First-principles data

Crystal  Symmetry  Method  Remark  Bulk over shear modulus  Longitudinal sound speed [km/s]  Transverse sound speed [km/s]  Mean sound speed [km/s]  Debye temperature [K]  Minimum lattice thermal conductivity [W/(m K)]
Co2Fe7  P-3m1  DFT-r2SCAN  metallic, and in good metals electrons carry most of the heat  1.96  6.33  3.49  3.89  513  1.5
CrMnSiV  F-43m  DFT-r2SCAN  metallic, and in good metals electrons carry most of the heat  1.78  7.55  4.28  4.76  623  1.7